Simulation summary

compound, symmetry, system, functional, remark, result
CuRh2Se4, Fd-3m, -1.5% biaxial strain in the (100) plane, r²SCAN, -, mass per unit volume 7.187 g cm⁻³; nearest-neighbor distance averaged over all atoms 2.406 Å; shortest Rh–neighbor distance in the first coordination shell 2.474 Å; longest Rh bond length in the first coordination shell 2.484 Å; strain perpendicular to the (100) plane 1.853 %
Mn3Ag4In, #139, -, PBEsol, not the ground state, mean density of states in a window of roughly ±0.2 eV centred on EF 0.616 states/eV per atom; spin polarisation in the vicinity of the Fermi level -39.59 %; highest spin moment of any atom 3.754 Bohr magnetons